Simulation summary

DFT-PBE gives Pt in Fm-3m a density of states within about 0.2 eV of the Fermi level of 1.865 states/eV per atom, a mean Fermi velocity of 4.140 10⁵ m/s, a shear modulus (Hill average) of 54.36 GPa, a Young's modulus (Hill average) of 152.2 GPa, an elastic constant C11 of 312.5 GPa and an elastic constant C12 of 223.7 GPa. In the lab, it shows a shear modulus of 62.2 GPa, a Young's modulus of 170 GPa (polycrystal, wire), a C11 of 347 GPa (fcc) and a C12 of 250.7 GPa (cubic, single crystal).
DFT (LDA) predicts that Sc2V2GeSi in P4mm (+2% strain along [100], no Poisson relaxation) has a density of states within about 0.2 eV of the Fermi level of 1.111 states/eV per atom and a largest spin moment on one atom of 0.000 μB.
optB88-vdW predicts that hexagonal close-packed Lu (ε_biax = +3% in the (0001) plane) has a density of states within about 0.2 eV of the Fermi level of 1.613 states/eV per atom, a mean Fermi velocity of 3.288 10⁵ m/s, an energy relative to the unstrained cell of 17.33 meV/atom and a mean in-plane stress, positive in tension of 3.169 GPa.
DFT-r2SCAN predicts that purple plague (AuAl2) (+0.5% [111] uniaxial strain) has a density of states within about 0.2 eV of the Fermi level of 0.294 states/eV per atom, a mean Fermi velocity of 11.20 10⁵ m/s, an energy relative to the unstrained cell of 0.215 meV/atom and a uniaxial stress, positive in tension of 0.748 GPa.
DFT (LDA) gives TiHfCSi in R3m (at 6 GPa) a density of states within about 0.2 eV of the Fermi level of 0.379 states/eV per atom and a mean Fermi velocity of 4.975 10⁵ m/s.
PW91 gives GaBNAs in P3m1 a density of states within about 0.2 eV of the Fermi level of 0.206 states/eV per atom.
DFT-r2SCAN predicts that AgCu2Sb in F-43m (at 6 GPa) has a density of states within about 0.2 eV of the Fermi level of 0.270 states/eV per atom and a mean Fermi velocity of 6.548 10⁵ m/s.
DFT-PBEsol predicts that TiNbRu2 in P4/mmm has a density of states within about 0.2 eV of the Fermi level of 0.902 states/eV per atom and a mean Fermi velocity of 3.408 10⁵ m/s.
DFT-PBE predicts that Mg2CdFeO4 in P4/mmm (at 7.5 GPa) has a density of states within about 0.2 eV of the Fermi level of 0.375 states/eV per atom, a spin polarisation near the Fermi level of -70.32 % and a largest spin moment on one atom of 2.533 μB.
WC gives Ag3Zn3Ge2 in Pmm2 (ε_biax = +2.4% in the (001) plane) a density of states within about 0.2 eV of the Fermi level of 0.357 states/eV per atom.
DFT-PBE gives Sr2MnCoO6 in P4/mmm (+3.6% shear deformation between [100] and [001]) a density of states within about 0.2 eV of the Fermi level of 0.605 states/eV per atom, a spin polarisation near the Fermi level of 3.04 %, a largest spin moment on one atom of 2.544 μB, an energy relative to the unstrained cell of 4.555 meV/atom and a shear stress of 3.578 GPa.
DFT-PBEsol gives WC-type MoN (biaxially strained by +3% in the (0001) plane, cell otherwise fixed) a density of states within about 0.2 eV of the Fermi level of 0.577 states/eV per atom, a mean Fermi velocity of 5.891 10⁵ m/s, an energy relative to the unstrained cell of 42.43 meV/atom and a mean in-plane stress, positive in tension of 21.55 GPa.
RPBE predicts that CuAl3 in C2/m has a density of states within about 0.2 eV of the Fermi level of 0.355 states/eV per atom.
LAK predicts that ZrTaNb2N4 in P2/m (at 2.5 GPa) has a density of states within about 0.2 eV of the Fermi level of 0.397 states/eV per atom.
PW91 gives LuNi2P2C in I4/mmm a density of states within about 0.2 eV of the Fermi level of 0.508 states/eV per atom.
revPBE predicts that BaSrTi2Se6 in P4/mmm (remark: doubtful) has a density of states within about 0.2 eV of the Fermi level of 0.328 states/eV per atom.
DFT (LDA) predicts that NbRuNiSi2 in I-4m2 has a density of states within about 0.2 eV of the Fermi level of 0.568 states/eV per atom.
DFT-r2SCAN predicts that Nb4MoN5 in R-3m (at 10 GPa) (remark: doubtful) has a density of states within about 0.2 eV of the Fermi level of 0.471 states/eV per atom.
DFT-PBEsol predicts that AlB2-type HfB2 in P6/mmm (-1.5% uniaxial strain along [0001]) has a density of states within about 0.2 eV of the Fermi level of 0.093 states/eV per atom, an energy relative to the unstrained cell of 3.033 meV/atom and a uniaxial stress, positive in tension of -6.499 GPa.
DFT-PBEsol predicts that SrSnP in P4/nmm has a density of states within about 0.2 eV of the Fermi level of 0.265 states/eV per atom, a shear modulus (Hill average) of 25.38 GPa, a Young's modulus (Hill average) of 64.29 GPa, an elastic constant C11 of 74.34 GPa, an elastic constant C12 of 51.33 GPa and an elastic constant C13 of 11.45 GPa.
RPBE gives rock-salt TiN in Fm-3m a density of states within about 0.2 eV of the Fermi level of 0.438 states/eV per atom and a mean Fermi velocity of 6.869 10⁵ m/s.
DFT-PBE predicts that Ge2CTe6 in C222 (remark: doubtful) has a density of states within about 0.2 eV of the Fermi level of 0.230 states/eV per atom.
TPSS predicts that ZrSeTe in P63mc (remark: doubtful) has a density of states within about 0.2 eV of the Fermi level of 0.200 states/eV per atom.
rev-vdW-DF2 gives 1T-PtSe2 (ε_biax = -3% in the (0001) plane) a density of states within about 0.2 eV of the Fermi level of 0.131 states/eV per atom, an energy relative to the unstrained cell of 19.73 meV/atom and a mean in-plane stress, positive in tension of -4.824 GPa.
DFT-PBE gives D022 TaAl3 (in the MoAl3 lattice) a density of states within about 0.2 eV of the Fermi level of 0.148 states/eV per atom.
DFT-r2SCAN predicts that Pt2Ni2GeSi3 in Pm (+1.5% [010] uniaxial strain) has a density of states within about 0.2 eV of the Fermi level of 0.218 states/eV per atom.
MS2 gives Ir3In in Pm-3m a density of states within about 0.2 eV of the Fermi level of 1.021 states/eV per atom.
DFT-PBE gives W6RhPt in P4/mmm a density of states within about 0.2 eV of the Fermi level of 0.869 states/eV per atom.
DFT (LDA) gives AgO in P42/mmc (biaxially strained by +1.5% in the (001) plane, cell otherwise fixed) a density of states within about 0.2 eV of the Fermi level of 0.439 states/eV per atom, a mean Fermi velocity of 3.634 10⁵ m/s, an energy relative to the unstrained cell of 4.907 meV/atom and a mean in-plane stress, positive in tension of 3.750 GPa.
LDA (VWN) gives Ru2Cu in I4/mcm a density of states within about 0.2 eV of the Fermi level of 1.094 states/eV per atom.
WC gives PtAl2 in Fm-3m (in the PtIn2 lattice) a density of states within about 0.2 eV of the Fermi level of 0.471 states/eV per atom and a mean Fermi velocity of 9.037 10⁵ m/s.
optB86b-vdW gives Cu2MnSnTe4 in I-42m a density of states within about 0.2 eV of the Fermi level of 0.287 states/eV per atom, a spin polarisation near the Fermi level of 0.24 % and a largest spin moment on one atom of 3.892 μB.